Calculated properties

- organosilicate glass (SiCOH) with CH2 as a quarter of its bridges (modelled as Si32C16O48H32), one HF molecule, at one cell's bottleneck, centred 2.26 Å from the nearest atom of the undisturbed glass, closest contact H to H 1.99 Å: PBE0-D3(BJ) on r2SCAN+rVV10 geometries (remark: not checked against measurements; the glass is a bond-switching model) barrier to permeation (highest point of the easiest path through the glass, relative to the free gas) -0.22 eV, barrier to diffusion (highest point of the easiest path through the glass, relative to the lowest site) 0.34 eV
- a-SiBCN (8 at.% H, Si28B24N54C8H10 supercell), one CO molecule, at the bottleneck of one simulation cell, in a ring of 7 Si, 2 B and 9 N atoms, centered 1.65 Å from the nearest atom of the unperturbed glass, shortest contact C–H 1.93 Å: rev-vdW-DF2 on r2SCAN+rVV10 geometries (remark: not checked against measurements; the glass is a bond-switching model; for the intact gas, which may also react with the glass) barrier to permeation (highest point of the easiest path through the glass, relative to the free gas) 0.68 eV, barrier to diffusion (highest point of the easiest path through the glass, relative to the lowest site) 1.08 eV
- amorphous SiO2 network, one HF molecule: r2SCAN on r2SCAN+rVV10 geometries (remark: not checked against measurements; a learned potential made the glass; in some cells a lower path may be missing, or one of the path's saddles is unconfirmed, so the barrier may be too low) barrier to permeation (highest point of the easiest path through the glass, relative to the free gas, median over 5 cells) 0.13 eV, barrier to diffusion (highest point of the easiest path through the glass, relative to the lowest site, median over 5 cells) 0.48 eV
- low-k organosilicate glass (SiCOH) with a 2:3 CH3:Si ratio (Si27C18O45H54 supercell), one N2 molecule, at the bottleneck of one simulation cell, centered 2.03 Å from the nearest atom of the unperturbed glass, shortest guest–host contact N···H 2.57 Å: r2SCAN on r2SCAN+rVV10 geometries (remark: not checked against measurements; the glass is a bond-switching model; what the saddle joins is unconfirmed; one of the path's saddles is unconfirmed, so the barrier may be too low; the top is approximate, as no saddle converged) barrier to permeation (highest point of the easiest path through the glass, relative to the free gas) 0.21 eV, barrier to diffusion (highest point of the easiest path through the glass, relative to the lowest site) 0.26 eV
- Si44N62H26 model of a-SiN:H with 20% hydrogen content, one CH4 molecule: rev-vdW-DF2 on r2SCAN+rVV10 geometries (remark: not checked against measurements; the glass is a bond-switching model) barrier to permeation (highest point of the easiest path through the glass, relative to the free gas, median over 5 cells) 3.70 eV, barrier to diffusion (highest point of the easiest path through the glass, relative to the lowest site, median over 5 cells) 3.17 eV
- amorphous Ga2O3, one H2O molecule: rev-vdW-DF2 on r2SCAN+rVV10 geometries (remark: not checked against measurements; a learned potential made the glass; for the intact gas, which may also react with the glass; may be too low, as a cell with no path isn't counted; in some cells the gas reacts beyond the saddle, or one of the path's saddles is unconfirmed, so the barrier may be too low) barrier to permeation (highest point of the easiest path through the glass, relative to the free gas, median from one cell) 2.38 eV
- amorphous HfSiO4, one Ar atom, at one cell's bottleneck, in a ring of 4 Hf, 2 Si and 6 O atoms, centred 2.01 Å from the nearest atom of the undisturbed glass, closest contact Ar to O 2.61 Å: r2SCAN on r2SCAN+rVV10 geometries (remark: not checked against measurements; a learned potential made the glass; the top is approximate, as no saddle converged) barrier to permeation (highest point of the easiest path through the glass, relative to the free gas) 1.72 eV, barrier to diffusion (highest point of the easiest path through the glass, relative to the lowest site) 1.84 eV
- Si30C10O55H30 model of organosilicate glass (SiCOH) with a methyl-to-silicon ratio of 1:3, one HF molecule, at the bottleneck of one simulation cell, centered 2.5 Å from the nearest atom of the unperturbed glass, shortest guest–host contact H···O 2.26 Å: rev-vdW-DF2 on r2SCAN+rVV10 geometries (remark: not checked against measurements; the glass is a bond-switching model; a lower path may be missing) barrier to permeation (highest point of the easiest path through the glass, relative to the free gas) -0.21 eV, barrier to diffusion (highest point of the easiest path through the glass, relative to the lowest site) 0.31 eV
- hydrogen-free silicon oxycarbide glass with 9 atomic percent carbon (simulated as Si42C10O64), one CO molecule, bottleneck in one glass model, ring made of 6 Si, 1 C and 5 O atoms, centred 1.78 Å from the nearest unperturbed host atom, closest guest–host contact C–O at 2.30 Å: r2SCAN on r2SCAN+rVV10 geometries (remark: not checked against measurements; the glass is a bond-switching model; for the intact gas, which may also react with the glass) barrier to permeation (highest point of the easiest path through the glass, relative to the free gas) 2.82 eV, barrier to diffusion (highest point of the easiest path through the glass, relative to the lowest site) 2.94 eV
- amorphous hydrogenated silicon with 10 at.% hydrogen content (simulated as H12Si108), one CH4 molecule, site: one cell's bottleneck, ring: 16 Si, center to nearest atom of undisturbed glass: 1.46 Å, shortest contact: H–H 1.82 Å: PBE0-D3(BJ) on r2SCAN+rVV10 geometries (remark: not checked against measurements; a learned potential made the glass) barrier to permeation (highest point of the easiest path through the glass, relative to the free gas) 1.88 eV, barrier to diffusion (highest point of the easiest path through the glass, relative to the lowest site) 1.80 eV
- Si28B6P4O75 glass (a borophosphosilicate with Si, B and P in the atomic proportions 14:3:2), one HF molecule, single-cell bottleneck in a ring containing 6 silicon, 1 boron and 7 oxygen atoms, center-to-nearest-atom distance 1.99 Å in the pristine glass, closest approach 1.60 Å between H and O: PBE0-D3(BJ) on r2SCAN+rVV10 geometries (remark: not checked against measurements; the glass is a bond-switching model; for the intact gas, which may also react with the glass) barrier to permeation (highest point of the easiest path through the glass, relative to the free gas) 0.40 eV, barrier to diffusion (highest point of the easiest path through the glass, relative to the lowest site) 0.79 eV
- amorphous SiCN:H with a hydrogen content of 39 at.% (simulation cell Si36N22C28H54), one CO2 molecule, at the bottleneck of one simulation cell, centered 1.96 Å from the nearest atom of the unperturbed glass, shortest guest–host contact C···H 2.12 Å: r2SCAN on r2SCAN+rVV10 geometries (remark: not checked against measurements; the glass is a bond-switching model; for the intact gas, which may also react with the glass) barrier to permeation (highest point of the easiest path through the glass, relative to the free gas) 0.60 eV, barrier to diffusion (highest point of the easiest path through the glass, relative to the lowest site) 0.66 eV
- SiOₓ glass (x = 1.75, simulated as Si40O70), one H2O molecule, at the bottleneck of one simulation cell, within a ring of 7 Si and 5 O, centered 1.97 Å from the nearest atom of the unperturbed glass, shortest contact H···O 2.16 Å: r2SCAN+rVV10 (remark: not checked against measurements; the glass is a bond-switching model) barrier to permeation (highest point of the easiest path through the glass, relative to the free gas) 0.50 eV, barrier to diffusion (highest point of the easiest path through the glass, relative to the lowest site) 1.20 eV, zero-point correction to the barrier to permeation 0.11 eV
- organosilicate glass (SiCOH) with CH3/Si = 1 (Si22C22O33H66 model), one triplet O2 molecule, at the bottleneck of one simulation cell, centered 1.68 Å from the nearest atom of the unperturbed glass, shortest guest–host contact O···H 2.18 Å: PBE0-D3(BJ) on r2SCAN+rVV10 geometries (remark: not checked against measurements; the glass is a bond-switching model; the search can miss sites where the gas takes an electron or reacts; what the saddle joins is unconfirmed; the barrier is only a lower bound for its path; a lower path may be missing; the top is approximate, as no saddle converged) barrier to permeation (highest point of the easiest path through the glass, relative to the free gas) 0.46 eV, barrier to diffusion (highest point of the easiest path through the glass, relative to the lowest site) 0.58 eV
- fluorosilicate glass (SiOF) with 7% F (modelled as Si36F8O68), one Kr atom, at one cell's bottleneck, in a ring of 11 Si and 11 O atoms, centred 1.65 Å from the nearest atom of the undisturbed glass, closest contact Kr to F 2.71 Å: rev-vdW-DF2 on r2SCAN+rVV10 geometries (remark: not checked against measurements; the glass is a bond-switching model) barrier to permeation (highest point of the easiest path through the glass, relative to the free gas) 1.42 eV, barrier to diffusion (highest point of the easiest path through the glass, relative to the lowest site) 1.67 eV
- Si36O75H6 model of amorphous SiO2 with a 1:6 OH-to-Si ratio, one NH3 molecule, at the bottleneck of one simulation cell, within a ring of 10 Si and 10 O, centered 2.37 Å from the nearest atom of the unperturbed glass, shortest contact H···O 1.88 Å: r2SCAN+rVV10 (remark: not checked against measurements; the glass is a bond-switching model; a lower path may be missing) barrier to permeation (highest point of the easiest path through the glass, relative to the free gas) 0.19 eV, barrier to diffusion (highest point of the easiest path through the glass, relative to the lowest site) 0.93 eV, zero-point correction to the barrier to permeation 0.10 eV